Simulation summary

r²SCAN gives AgMgBO<sub>3</sub> (P-1) a ρ of 4.803 g cm⁻³, an average nearest-neighbor distance of 1.628 Å, a unit-cell parameter a of 5.400 Å, a lattice constant b of 5.418 Å, a c-axis lattice parameter of 5.898 Å and an average of the 4 shortest interatomic distances from the Ag site of 2.388 Å. AM05 gives fluorite-type LuH<sub>2</sub> (sheared by +3% between the [001] and [110] axes) an average DOS within approximately ±0.2 eV of the Fermi level of 0.192 states/eV per atom, a mean carrier speed at the Fermi energy of 7.226 10⁵ m/s, an energy relative to the unstrained structure of 2.224 meV per atom and a stress in shear of 2.343 GPa.